DFT results

1. Ni$_{4}$BSi in P4/mmm: HSE06 average volume per atom 10.6 Å³ per atom
2. MgZrIrAl in F-43m: HSEsol calculated lowest direct bandgap 2.047 eV, hole effective mass (harmonic mean over directions) 0.558 mₑ
3. B2 TiRu in Pm-3m: TPSS calculated energy gap 0.00 eV; vs expt.: band gap 0 eV (B2, a metal, no gap)
4. Mn5PtCo6 in Cmmm: MACE-MPA-0 (machine-learned potential) E$_{form}$ -0.03 eV per atom
5. Mg$_{2}$LaTaO$_{6}$ in R-3, at a pressure of 2.5 GPa: HSE06+BSE (remark: doubtful) lowest direct exciton binding energy 1.023 eV, lowest optically allowed excitonic transition energy 5.079 eV, threshold energy for strong absorption (10 per micrometer) 4.927 eV, 589 nm reflectivity 12.67 %, refractive index at a wavelength of 589 nm 2.105
6. Ti$_{4}$CoGa$_{3}$ in P4/mmm: PBEsol bulk modulus 140 GPa
7. α-magnesium sesquicarbide, at a pressure of 3 GPa: HSE06 calculated lowest direct bandgap 3.552 eV, median optical transition energy 6.040 eV
8. MgGaScSe₂STe in P1, fixed MgGaAlSe₂STe cell: PBEsol m$_{e}$* 0.58 mₑ